Computed values

3C-SiC (F-43m), W on C's site, charge +4, W relaxed off the site, like an interstitial beside a vacancy, no free-carrier scattering, 1e20 defects/cm³ by r2SCAN + T-matrix and Boltzmann transport (remark: this method missed its lab check on dopants that give free carriers; the defect's scattering is probably a little low; may not be converged in the phonon mesh) -> 300 K lattice thermal conductivity with phonon MFPs boundary-limited to 20 nm 22.4 W m-1 K-1, 300 K lattice thermal conductivity with phonon MFPs boundary-limited to 100 nm 37.2 W m-1 K-1, 300 K lattice thermal conductivity with phonon MFPs boundary-limited to 1000 nm 49.0 W m-1 K-1
BN (F-43m), W on B's site, charge +1, 2 unpaired electrons, no free-carrier scattering, 1e20 defects/cm³ by r2SCAN + T-matrix and Boltzmann transport (remark: this method missed its lab check on dopants that give free carriers; the defect's scattering is probably a little low; leaves out scattering by the defect's spin or reorientation) -> κ_L (300 K, defect IFC perturbation only) 357 W m-1 K-1
AlN, selenium at the nitrogen position, defect charge -1, conc. 1E20 cm-3, w/o free-carrier scattering, directional avg. by HSE06 (partly with r2SCAN force constants) + T-matrix and Boltzmann transport (remark: the same calculation in r2SCAN missed its lab check on dopants that give free carriers; the defect's scattering is probably a little low) -> κ_L (300 K, defect IFC perturbation only) 170 W m-1 K-1
GaInZnO4 (R3m), magnesium at the indium position, ordered host, defect charge +1, carrier scattering of phonons omitted, direction-averaged by HSE06 (partly with r2SCAN force constants) + T-matrix and Boltzmann transport (remark: the same calculation in r2SCAN missed its lab check on dopants that give free carriers; the defect's scattering is probably a little low; the real, disordered material conducts heat much less well) -> κ_L at room temperature with 1 × 10¹⁷ defects/cm³ 25.4 W m-1 K-1, κ_lat(300 K) at a defect concentration of 1×10¹⁸ cm⁻³ 25.3 W m-1 K-1, κ_L at room temperature with 1 × 10¹⁹ defects/cm³ 24.3 W m-1 K-1, 300 K lattice thermal conductivity at a defect density of 1E20 cm-3 19.2 W m-1 K-1, κ_L at room temperature with 1 × 10²¹ defects/cm³ 9.81 W m-1 K-1
α-Ga2O3 (R-3c), zinc at the gallium position, defect charge -1, conc. 1E20 cm-3, w/o free-carrier scattering, directional avg. by PBEsol (partly with r2SCAN force constants) + T-matrix and Boltzmann transport (remark: the same calculation in r2SCAN missed its lab check on dopants that give free carriers; the defect's scattering is probably a little low) -> 300 K lattice thermal conductivity with phonon MFPs boundary-limited to 20 nm 5.58 W m-1 K-1, 300 K lattice thermal conductivity with phonon MFPs boundary-limited to 100 nm 8.59 W m-1 K-1, 300 K lattice thermal conductivity with phonon MFPs boundary-limited to 1000 nm 12.6 W m-1 K-1
C (Fd-3m), arsenic interstitial defect, q = +1, 2S = 2, no scattering by free electrons or holes by r2SCAN + T-matrix and Boltzmann transport (remark: this method missed its lab check on dopants that give free carriers; leaves out scattering by the defect's spin or reorientation; rough, as it's largely extrapolated to long waves) -> κ_L at room temperature with 1 × 10²¹ defects/cm³ 105 W m-1 K-1
wurtzite BeO (P63mc), hydrogen interstitial defect, defect charge +1, conc. 1E20 cm-3, w/o free-carrier scattering, directional avg. by r2SCAN + T-matrix and Boltzmann transport (remark: this method missed its lab check on dopants that give free carriers; the defect's scattering is probably a little low; rough, as an atom is too loosely held to be harmonic) -> phonon thermal conductivity at room temperature including only the defect's force-constant perturbation and not its mass 162 W m-1 K-1
zinc-blende BAs, phosphorus at the boron position, defect charge +1, spin moment 1 μ_B, phonon-electron scattering not included by r2SCAN + T-matrix and Boltzmann transport (remark: this method missed its lab check on dopants that give free carriers; leaves out scattering by the defect's spin or reorientation; rough, as its electronic state depends on the k-points) -> κ_L at room temperature with 1 × 10¹⁷ defects/cm³ 1420 W m-1 K-1, κ_lat(300 K) at a defect concentration of 1×10¹⁸ cm⁻³ 1180 W m-1 K-1, κ_L at room temperature with 1 × 10¹⁹ defects/cm³ 508 W m-1 K-1, 300 K lattice thermal conductivity at a defect density of 1E20 cm-3 119 W m-1 K-1
wurtzite InN (P63mc), Sn on In's site, charge +1, no free-carrier scattering, 1e20 defects/cm³ by HSE06 (partly with r2SCAN force constants) + T-matrix and Boltzmann transport (remark: the same calculation in r2SCAN missed its lab check on dopants that give free carriers; the defect's scattering is probably a little low) -> in-plane (⊥ c) lattice thermal conductivity at room temperature 106 W m-1 K-1, lattice thermal conductivity along the c axis at room temperature 112 W m-1 K-1
AlSb, silicon at the antimony position, q = -1, defect density 1×10²⁰ cm⁻³, without phonon-carrier scattering by r2SCAN + T-matrix and Boltzmann transport (remark: this method missed its lab check on dopants that give free carriers; the defect's scattering is probably a little low) -> 300 K lattice thermal conductivity with phonon MFPs boundary-limited to 20 nm 4.82 W m-1 K-1, 300 K lattice thermal conductivity with phonon MFPs boundary-limited to 100 nm 10.5 W m-1 K-1, 300 K lattice thermal conductivity with phonon MFPs boundary-limited to 1000 nm 20.5 W m-1 K-1
zinc-blende GeSi (F-43m), ordered model by r2SCAN + Boltzmann transport (3- and 4-phonon and isotope scattering) (remark: not checked against measurements; the real, disordered material conducts heat much less well) -> 300 K lattice thermal conductivity with phonon MFPs boundary-limited to 20 nm 10.4 W m-1 K-1, 300 K lattice thermal conductivity with phonon MFPs boundary-limited to 100 nm 29.5 W m-1 K-1, 300 K lattice thermal conductivity with phonon MFPs boundary-limited to 1000 nm 73.0 W m-1 K-1
corundum (Al2O3), carbon interstitial defect, defect charge +4, conc. 1E20 cm-3, w/o free-carrier scattering, directional avg. by PBEsol (partly with r2SCAN force constants) + T-matrix and Boltzmann transport (remark: the same calculation in r2SCAN missed its lab check on dopants that give free carriers; the defect's scattering is probably a little low) -> 300 K lattice thermal conductivity with phonon MFPs boundary-limited to 20 nm 9.51 W m-1 K-1, 300 K lattice thermal conductivity with phonon MFPs boundary-limited to 100 nm 15.1 W m-1 K-1, 300 K lattice thermal conductivity with phonon MFPs boundary-limited to 1000 nm 22.7 W m-1 K-1